DFT results

crystal; theory; remark; energy barrier Eb for crossing the membrane from the physisorption well [eV]
one NH3 molecule on free-standing monolayer h-BN with a triangular nine-atom hole (six B and three N) whose 9 rim atoms each carry one H; RPBE-D3(0) on r²SCAN+rVV10 geometries; "r2SCAN+rVV10 missed its lab check on the few such cases measured; partly strain, at r2SCAN+rVV10's lattice constant"; 0.182
single H2O molecule on freestanding graphene with a pore formed by removing one six-carbon ring and substituting N for the 6 edge atoms; HSE06-D3(BJ) on r²SCAN+rVV10 geometries; "r2SCAN+rVV10 missed its lab check on the few such cases measured; partly strain, at r2SCAN+rVV10's lattice constant"; 0.48
one Ar atom on free-standing monolayer 1H-MoS2 with one Mo vacancy; r²SCAN+rVV10; "r2SCAN+rVV10 missed its lab check on the few such cases measured; a lower site may be missing"; 4.30